K3 N3 Re1 in P6_3/m by r2SCAN => volume 23 Å³ per atom
Ag2 Cd3 I18 Mg5 in P321 by r2SCAN+rVV10 => volume 34 Å³ per atom
As1 Br1 Cd2 in I-42d by HSE06+D3 => volume 30 Å³ per atom
Co2 H4 Zr1 in Fd-3m by r2SCAN => volume 8 Å³ per atom
SnGeAs3P in P2 by HSE06 => volume 27 Å³ per atom
Fe3 Mn2 Ni3 in R3m by r2SCAN => volume 12 Å³ per atom
Ba1 Ca1 In1 Te4 Y1 in P2/m by r2SCAN => volume 36 Å³ per atom
K2 Na1 S3 Sb1 Se1 in Cm by r2SCAN+rVV10 => volume 27 Å³ per atom